Computed values

[DFT-LDA] RhCuAl6 [P-6m2], at 2.5 GPa: density of states within about 0.2 eV of the Fermi energy = 0.335 states/eV per atom
[PET-MAD-S 1.6 (machine-learned potential)] Ti2CuAl [Pmmm, orthorhombic]: incompressibility = 116 GPa
[GGA-PBEsol] CuPt-ordered Ga2PAs [R3m, rhombohedral]: theoretical direct gap E_g,dir = 0.937 eV; vs measured: GaP0.5As0.5 (alloy, F-43m): smallest direct gap = 2.04 eV (polycrystal, 1e+17 carriers per cm³, 300 K, electroreflectance)
[GGA-PBEsol] YAlO3 (yttrium orthoaluminate) [I4/mcm, tetragonal]: theoretical VBM–CBM gap = 3.6 eV
[GGA-PBE] Zn5S3Te2 [I-4m2]: ΔE_f = -0.6 eV atom⁻¹
[GGA-PBEsol] PbZrN2 [P4/nmm, tetragonal]: average volume per atom = 16 Å^3/atom
[revTPSS] PbSnCTe [R3m, rhombohedral] (remark: doubtful): density of states within about 0.2 eV of the Fermi energy = 0.198 states/eV per atom
[GGA-PBE] cubic perovskite potassium nickel trifluoride [Pm-3m, cubic], +1.2% uniaxial strain parallel to [110] (remark: doubtful): harmonic mean of the directional hole effective masses = 9.161 m_0
[CHGNet 0.3.0 (machine-learned potential)] InGaTe2 [I4/mcm], +3.6% biaxial strain in the (001) plane (remark: without LO-TO splitting): highest phonon wavenumber at q = 0 (without LO–TO splitting) = 181 cm^-1
[DFT-LDA] AgCu2In [F-43m, cubic]: density of states within about 0.2 eV of the Fermi energy = 0.261 states/eV per atom, average v_F = 13.02 10⁵ m/s
[GGA-PBEsol] Cd3HgS4 [P3m1, trigonal]: theoretical direct gap E_g,dir = 0.506 eV
[r²SCAN] Sc3Al2GaN6 [Pmm2, orthorhombic], using the Sc3Al2InN6 cell parameters: electron effective mass = 0.42 m_0